When Si(CH$_{3}$)(N(CH$_{3}$)$_{2}$) adsorbed on the W(110) surface is calculated with rev-vdW-DF2, the shortest interfacial Si–W bond, adsorbate Si to surface W is 2.54 Å, the shortest interfacial N–W bond, adsorbate N to surface W is 2.25 Å, the d(C–Si) in the adsorbate is 1.89 Å, the d(Si–N) in the adsorbate is 1.90 Å and the d(N–C) in the adsorbate is 1.48 Å.